hexagonal ZrCu2Sn (space group No. 194), neutral hydrogen in an interstitial position (H_i), 32-site supercell
functional: GGA-PBEsol
average DOS within approximately ±0.4 eV of the Fermi level: 0.361 states/eV per atom

La3Co2Ni4 (space group C2/m), (010) surface, 7.9 Å film
functional: HSE
work function Φ: 2.95 eV

SiBiTe3, neutral antisite silicon on the bismuth sublattice (SiBi) in a sheet, 30-atom cell, μi = μi(pure element)
functional: MACE-MPA-0 (machine-learned potential)
formation energy: 1.02 eV

LaAg3Al (space group I4mm), Ge substituting for Al, 1 in 5
functional: optB88-vdW
average DOS within approximately ±0.4 eV of the Fermi level: 0.645 states/eV per atom

tetragonal Co2NiAl5(100) surface (space group No. 107), 9.9 Å slab
functional: GGA-PBEsol
E_surf: 1.63 J m-2

tetragonal CsTl2NbTe4 (space group No. 121)
functional: HSE
unit-cell edge length a: 8.403 angstrom
unit cell dimension c: 9.373 angstrom
density ρ: 5.746 g/cm^3
nearest-neighbor distance averaged over all atoms: 2.966 angstrom
smallest interatomic separation: 2.605 angstrom

cubic HfRhCoGa (space group No. 216)
functional: GGA-PBEsol
Debye temperature from elastic constants: 305.9 K

tetragonal Pd5AgSi (space group No. 123), substitutional cadmium impurity at the silver site (CdAg), site fraction 1/4
functional: PET-MAD-S 1.6 (machine-learned potential)
substitutional energy: -1.16 eV

monoclinic Zr8N3O2(110) surface (space group No. 12), 16.5 Å slab
functional: HISS
work function Φ: 3.02 eV

rhombohedral Sc2VAlO6 (space group No. 146), substitutional manganese impurity at the vanadium site (Mn_V), site fraction 1/4
functional: TASK
net spin magnetization integrated over the cell: 10 Bohr magnetons
largest atomic spin magnetic moment: 4.445 Bohr magnetons

tetragonal Zr2Ru3In (space group No. 123), neutral carbon in an interstitial position (C_i), 24-atom cell, μi = μi(pure element)
functional: HSE
remark: doubtful: it includes the strain energy of another functional's geometry
formation energy: 1.02 eV

TiIrAu (space group C2/m), (100) surface, 4.4 Å film
functional: HSE
remark: doubtful: it includes the strain energy of another functional's geometry
E_surf: 1.80 J m-2

cubic Co4N (space group No. 221), substitutional antimony impurity at the cobalt site (SbCo) (12-fold site), site fraction 1/28
functional: r²SCAN
average DOS within approximately ±0.4 eV of the Fermi level: 0.775 states/eV per atom
spin polarization around the Fermi energy: -74.17 %
net spin magnetization integrated over the cell: 43.93 Bohr magnetons
largest atomic spin magnetic moment: 2.117 Bohr magnetons

orthorhombic MgSeO4 (space group No. 62), substitutional gold impurity at the magnesium site (AuMg), site fraction 1/8
functional: OFR2
net spin magnetization integrated over the cell: 1 Bohr magnetons
largest atomic spin magnetic moment: 0.532 Bohr magnetons

orthorhombic Sr2Pt3GaSi4 (space group No. 21), substitutional germanium impurity at the silicon site (GeSi) (site 1 of 3), site fraction 1/12
functional: GGA-PBEsol
average DOS within approximately ±0.4 eV of the Fermi level: 0.373 states/eV per atom

orthorhombic PbCdSnTe3(100) surface (space group No. 44), 8.8 Å slab
functional: PET-OMat-S (machine-learned potential)
E_surf: 0.19 J m-2

triclinic Sn2Si4C3Ge3 (space group No. 1), neutral carbon vacancy defect (VC) (next to 3 Si and 1 Sn), 24-atom cell, μi = μi(pure element)
functional: r²SCAN+SOC
remark: doubtful: it includes the strain energy of another functional's geometry
formation energy: 0.39 eV

Mg6LaCu2 (space group P4/mmm), Mn substituting for Cu, 25% Mn
functional: r²SCAN
net spin magnetization integrated over the cell: 3.639 Bohr magnetons
largest atomic spin magnetic moment: 4.018 Bohr magnetons

tetragonal Au5Ag4Al (space group No. 123)
functional: r²SCAN
V/N: 17.1 Å³/atom

SnO, substitutional nitrogen impurity at the oxygen site (NO) in a sheet, 12.5% N doping
functional: r²SCAN+rVV10
average DOS within approximately ±0.4 eV of the Fermi level: 0.235 states/eV per atom

Ga3Al2P3Sb2 (space group R3m)
functional: PET-OMAD-S (machine-learned potential)
C44: 31.47 GPa
polycrystalline Poisson's ratio ν (Hill average): 0.283
Vickers hardness (empirical model): 4.998 GPa

hexagonal LiNbTe2 (space group No. 194), substitutional titanium impurity at the niobium site (TiNb), site fraction 1/8
functional: SevenNet-l3i5 (machine-learned potential)
substitutional energy: -0.74 eV

cubic CoNiCuAl (space group No. 216), substitutional tin impurity at the aluminum site (SnAl), site fraction 1/8
functional: TM
remark: doubtful: it includes the strain energy of another functional's geometry
substitutional energy: 0.67 eV

tetragonal IrPt4Pd3(100) surface (space group No. 139), 7.8 Å slab
functional: r²SCAN
remark: doubtful: the cells may differ in a second way, such as a distortion that only some of them made, so their differences needn't come from the stated change
E_surf: 2.07 J m-2

Fe8Co2Si (space group C2/m), (100) surface, 20.6 Å film
functional: GGA-PBEsol
work function Φ: 4.55 eV

tetragonal RhNi4(110) surface (space group No. 139), 3.6 Å slab
functional: HSE
computed E_gap: 0.00 eV

D022 TiAl3 (space group I4/mmm), Pd substituting for Al (site 2 of 2), 1 in 27
functional: rev-vdW-DF2
remark: doubtful: it includes the strain energy of another functional's geometry
substitutional energy: -0.20 eV

monoclinic BaCaCoN2 (space group No. 12)
functional: GGA-PBEsol
formation energy from the elements: -0.63 eV per atom

hexagonal Fe6AlGe (space group No. 187), neutral antisite aluminum on the iron sublattice (AlFe) (site 2 of 2), 24-atom cell, μi = μi(pure element)
functional: vdW-DF-cx
remark: doubtful: it includes the strain energy of another functional's geometry
formation energy: -0.18 eV

hexagonal Hf6RhSn2 (space group No. 189), neutral tin vacancy defect (VSn), 27-site supercell
functional: HSE
average DOS within approximately ±0.4 eV of the Fermi level: 0.612 states/eV per atom

monoclinic Ru4Co5Ir3 (space group No. 5)
functional: r²SCAN
average DOS within approximately ±0.4 eV of the Fermi level: 1.189 states/eV per atom
enthalpy of mixing ΔH_mix from the Immm end members RuCo2 and RuIr2: -10.00 meV atom⁻¹

monoclinic CoPt7Ni6 (space group No. 12), substitutional palladium impurity at the platinum site (PdPt) (site 1 of 4), site fraction 1/21
functional: PET-OMat-S (machine-learned potential)
substitutional energy: 0.20 eV